First-principles data

According to hybrid DFT (HSE06), Ba3SrO8 (Immm) (remark: doubtful: the cell and its end members may not have kept one structure) has an energy of mixing from BaO2 and SrO2 in the I4/mmm structure of 12.71 meV/atom.
According to SevenNet-l3i5+D3(BJ) (machine-learned potential), ordered Ba₀.₂₅Sr₀.₇₅O₂ (Immm) (remark: doubtful: the cell and its end members may not have kept one structure) has an energy of mixing from BaO2 and SrO2 in the I4/mmm structure of 14.87 meV/atom.